Simulation summary

Q: What does r²SCAN give for tetragonal Ru2Al3 (I4/mmm) (Os2Al3-type structure, in tension along [110], other stresses relaxed)?
A: The true tensile stress (at 1% tensile strain) is 3.17 GPa, the true tensile stress (at 2.5% tensile strain) is 7.64 GPa, the true tensile stress (at 5% tensile strain) is 14.3 GPa and the true tensile stress (at 7.5% tensile strain) is 19.9 GPa.

Task: estimate the r²SCAN result for WC (P-6m2) (WC-type structure, in tension along [2-1-13], other stresses relaxed).
Answer: true tensile stress (at 1% tensile strain) 7.16 GPa, true tensile stress (at 2.5% tensile strain) 17.1 GPa, true tensile stress (at 5% tensile strain) 31.3 GPa, true tensile stress (at 7.5% tensile strain) 42.4 GPa, true tensile stress (at 10% tensile strain) 50.6 GPa and true tensile stress (at 12.5% tensile strain) 56.5 GPa

Task: estimate the r²SCAN result for cubic SiC (F-43m) (in tension along [211], other stresses relaxed).
Answer: true tensile stress (at 1% tensile strain) 4.83 GPa, true tensile stress (at 2.5% tensile strain) 11.9 GPa, true tensile stress (at 5% tensile strain) 22.7 GPa, true tensile stress (at 7.5% tensile strain) 32.3 GPa, true tensile stress (at 10% tensile strain) 40.3 GPa and true tensile stress (at 12.5% tensile strain) 46.6 GPa

Q: What does r²SCAN give for cubic BAs (F-43m) (under a constant hydrostatic pressure of 4 GPa, in tension along [100], other stresses relaxed, stress and strain counted from the hydrostatic state)?
A: The true tensile stress (at 30% tensile strain) is 57.7 GPa, the true tensile stress (at 32.5% tensile strain) is 58.1 GPa, the true tensile stress (at 35% tensile strain) is 57.5 GPa and the true tensile stress (at 37.5% tensile strain) is 55.8 GPa.

Task: estimate the RPBE result for an ordered alloy with S on 1 of 16 Ru sites in Ru (P63/mmc) (neutral Ru15S cell of symmetry Pm, in tension along [0001], other stresses relaxed) (remark: the cell distorts with no load, and only one orientation of that was followed).
Answer: true tensile stress (at 1% tensile strain) 3.90 GPa, true tensile stress (at 2.5% tensile strain) 9.51 GPa, true tensile stress (at 5% tensile strain) 17.8 GPa, true tensile stress (at 7.5% tensile strain) 24.0 GPa, true tensile stress (at 8.8% tensile strain) 25.9 GPa and true tensile stress (at 10% tensile strain) 26.5 GPa

Task: estimate the RPBE result for cubic PtAl2 (Fm-3m) (fluorite-type structure, in tension along [211], other stresses relaxed).
Answer: true tensile stress (at 1% tensile strain) 1.10 GPa, true tensile stress (at 2.5% tensile strain) 2.59 GPa, true tensile stress (at 5% tensile strain) 5.13 GPa and true tensile stress (at 6.2% tensile strain) 5.97 GPa

Task: estimate the r²SCAN result for tetragonal TiAl3 (I4/mmm) (D022 structure, in tension along [100], other stresses relaxed).
Answer: true tensile stress (at 1% tensile strain) 1.67 GPa, true tensile stress (at 2.5% tensile strain) 4.15 GPa, true tensile stress (at 5% tensile strain) 8.19 GPa, true tensile stress (at 7.5% tensile strain) 12.0 GPa, true tensile stress (at 10% tensile strain) 15.5 GPa and true tensile stress (at 12.5% tensile strain) 17.8 GPa

Task: estimate the r²SCAN result for cubic AlAs (F-43m) (under a constant hydrostatic pressure of 8 GPa, in tension along [100], other stresses relaxed, stress and strain counted from the hydrostatic state) (remark: past the first instability in r2SCAN).
Answer: true tensile stress (at 22.5% tensile strain) 25.8 GPa, true tensile stress (at 25% tensile strain) 28.5 GPa, true tensile stress (at 27.5% tensile strain) 30.6 GPa, true tensile stress (at 30% tensile strain) 31.6 GPa, true tensile stress (at 32.5% tensile strain) 31.3 GPa and true tensile stress (at 35% tensile strain) 28.7 GPa

Task: estimate the GGA-PBEsol result for orthorhombic NiGe (Pnma) (MnP-type structure, axes b < a < c, in tension along [100], other stresses relaxed).
Answer: true tensile stress (at 1% tensile strain) 1.28 GPa, true tensile stress (at 2.5% tensile strain) 2.24 GPa, true tensile stress (at 5% tensile strain) 4.13 GPa, true tensile stress (at 7.5% tensile strain) 5.55 GPa, true tensile stress (at 10% tensile strain) 6.33 GPa and true tensile stress (at 12.5% tensile strain) 7.63 GPa

Q: What does r²SCAN give for cubic NbN (Fm-3m) (under a constant hydrostatic pressure of 4 GPa, in tension along [111], other stresses relaxed, stress and strain counted from the hydrostatic state) (remark: in r2SCAN the structure is unstable, or nearly so, even before it's strained)?
A: The true tensile stress (at 45% tensile strain) is 103.9 GPa, the true tensile stress (at 47.5% tensile strain) is 105.5 GPa, the true tensile stress (at 50% tensile strain) is 106.3 GPa, the true tensile stress (at 52.5% tensile strain) is 106.5 GPa, the true tensile stress (at 55% tensile strain) is 106.4 GPa and the true tensile stress (at 57.5% tensile strain) is 105.6 GPa.

Task: estimate the r²SCAN result for cubic Cu (Fm-3m) (in uniaxial strain normal to (100), lateral lattice held) (remark: past the first instability in r2SCAN).
Answer: true tensile stress (at 15% tensile strain) 20.4 GPa

Task: estimate the GGA-PBEsol result for an ordered alloy formed by replacing 1 out of every 16 Mo atoms with Li in Mo (Im-3m) (neutral Mo15Li cell of symmetry Pm-3m, in tension along [100], other stresses relaxed).
Answer: true tensile stress (at 1% tensile strain) 3.41 GPa, true tensile stress (at 2.5% tensile strain) 8.13 GPa, true tensile stress (at 5% tensile strain) 14.9 GPa, true tensile stress (at 7.5% tensile strain) 20.3 GPa, true tensile stress (at 10% tensile strain) 24.2 GPa and true tensile stress (at 12.5% tensile strain) 26.1 GPa